First-principles data

Compound; Symmetry; Case; Method; Remark; Result
AlMe2Cl adsorbed on diamond(111), with one H on each top C atom; -; coverage 1.14 × 10¹⁴ cm⁻², molecular state; RPBE-D3//r2SCAN+rVV10; not checked against measurements; ΔE_ads relative to ½ [Al(CH3)2Cl]2(g) 0.15 eV
gas-phase dissociation AsCl2(SMe) → AsCl2 + SMe; -; -; PBE0-D3(BJ)//ωB97X-D3(BJ); not checked against measurements; BDE(0 K) 2.47 eV
thermal ALD of NiSi on Ni/Si-terminated NiSi(111) from NiCp(NO), then SiH3N(CH3)2; -; doses: 10 Pa for 2 s then 100 Pa for 10 s, with 5 s purges; a mean-field microkinetic model on optB88-vdW//rev-vdW-DF2 (worse than guessing on published processes); "this model missed its lab check; the model has no sink for the precursor's carbon, so any that stays limits growth; saturation is unsure, as dense layers rebuild the surface; no growth of NiSi, with solid C favoured; that may be false, as this functional puts deposition too far uphill"; "net Ni deposition per ALD cycle at 100 °C 0.00 atoms/nm²; net Si deposition per ALD cycle at 100 °C 0.00 atoms/nm²; net Ni deposition per ALD cycle at 200 °C 0.00 atoms/nm²; net Si deposition per ALD cycle at 200 °C 0.00 atoms/nm²"
In-Ga-Zn oxide (amorphous, 1:1:4 metal atomic ratio); -; "O atom (bonded to 1 In, 1 Ga and 1 Zn; 2.85 Å from the defect) at an O vacancy holding two H (charge 0; as two H on metals; the missing O was bonded to 1 In and 3 Zn; nearest metals Zn at 1.9 Å, Zn at 2.1 Å, Zn at 2.3 Å, In at 2.6 Å and Zn at 3.1 Å)"; LAK on r2SCAN geometries; "such values missed their lab check; a learned potential made the glass"; NQCC C_Q for ¹⁷O 4.00 MHz
hydroxyl-terminated α-Al₂O₃(0001), 15.3 bridging OH per nm²; -; reaction O-H* + MoF6 → O-MoF5* + HF (first ligand exchange), cell cross-section 1.37 nm² parallel to the surface; r2SCAN+rVV10; this method missed its lab check on barriers; "barrier height with respect to an intermediate 0.34 eV; ETS − E(separated reactants) -0.70 eV; barrier for the back reaction out of an intermediate 0.77 eV; Ea,overall incl. desorption (largest energy increase from any state to a later one) 0.75 eV"
the gas-phase reaction Ir(cod)Cp → Ir(cyclo[CH2CH2CHCHCH2CHCHCH])Cp + H; -; cod: 1,5-cyclooctadiene; ωB97M-V//PBE0-D3(BJ); not checked against measurements; 298 K enthalpy of reaction 384.1 kJ/mol
amorphous SiBCN with 8% H (modelled as Si28B24N54C8H10); -; one H2 molecule, at one cell's lowest site, centred 2.39 Å from the nearest atom of the undisturbed glass, closest contact H to H 2.31 Å, at rest; r2SCAN+rVV10; "the glass is a bond-switching model; for the intact gas, which may also react with the glass"; "total Bader charge of the molecule -0.01 e; length of the intramolecular bond (r_intra) 0.750 Å; max. atomic displ. (host atoms) 0.02 Å; distortion energy of the glass matrix 0.00 eV"
Zr (zirconium); P6₃/mmc; 1/3[-12-10](10-10) slip, 2% biaxial tensile strain in the plane; LDA on r2SCAN geometries; not checked against measurements; unstable SFE with out-of-plane relaxation only 267 mJ/m²